Simulation summary

| Compound | Symmetry | System | Method | Rigidity modulus [GPa] | Modulus of elasticity in tension [GPa] |
|---|---|---|---|---|---|
| SrAl2Se4 | Cccm | - | r2SCAN+rVV10 | 23 | 57 |
| W2ReB3 | Cmcm | - | DFT (r2SCAN) | 181.5 | 467 |
| TlLuSn2S4 | Cmmm | - | r2SCAN+rVV10 | 32 | 81.3 |
| Rb2Ti2O5 | C2/m | - | r2SCAN+rVV10 | 35.2 | 90.5 |
| GdRe2Si2 | I4/mmm | - | DFT (r2SCAN) | 42 | 117 |
| La2PtAs | I41/amd | - | DFT (r2SCAN) | 26 | 69 |
| Ni4CuAl3 | Im-3m | - | DFT (PBE) | 50.2 | 137 |
| GdRhAs | Pnma | - | DFT (r2SCAN) | 62 | 161 |
| Li4La3Ge4 | Immm | - | DFT (r2SCAN) | 42 | 101 |
| TaSiSb | P4/nmm | - | DFT (r2SCAN) | 104 | 252 |
| trigonal Li2ZrF6 | - | - | DFT (r2SCAN) | 41.4 | 103 |
| NaCo2As2 | I4/mmm | - | DFT (r2SCAN) | 24 | 64 |
| MoB3 | R-3m | - | DFT (r2SCAN) | 234 | 548 |
| Ni2ZrGa | R-3m | - | DFT (r2SCAN) | 42 | 116 |
| CoBe3 | I4/mmm | - | DFT (r2SCAN) | 90.4 | 227 |
| YGa2 | P6/mmm | - | DFT (r2SCAN) | 63 | 151 |
| ScHfReIr7 | Amm2 | - | DFT (r2SCAN) | 151 | 386 |
| Be4MoO3N2 | Pmn21 | - | DFT (r2SCAN) | 167 | 399 |
| Cr2CoB2 | Immm | - | DFT (r2SCAN) | 186.3 | 443 |
| Li2CaPb | Fm-3m | - | DFT (r2SCAN) | 27.3 | 64 |
| CsPdF5 | P-1 | - | r2SCAN+rVV10 | 11 | 29 |
| EuPtCd2Ge | I4mm | - | DFT (r2SCAN) | 23 | 62 |
| LaPtZn2 | Cmcm | no spin | DFT (r2SCAN) | 24 | 65 |
| CrTiN2 | R-3m | - | DFT (PBE) | 175.4 | 432 |
| Ni2Ga | P63/mmc | no spin | DFT (r2SCAN) | 45 | 124 |
| La3B2N4 | Immm | - | DFT (r2SCAN) | 79 | 200 |
| NdThOs3Si3 | P4/nmm | - | DFT (r2SCAN) | 72.1 | 182 |
| LaPtAg2 | Cmcm | - | DFT (PBE) | 22 | 60 |
| MoReN | P63mc | - | DFT (r2SCAN) | 208 | 527 |
| BaAlBO4 | P31c | - | DFT (r2SCAN) | 55.6 | 145 |
| CsCl-type TiBe | - | - | DFT (r2SCAN) | 82.9 | 205 |
| O3-NaScO2 | - | - | DFT (r2SCAN) | 79.5 | 194 |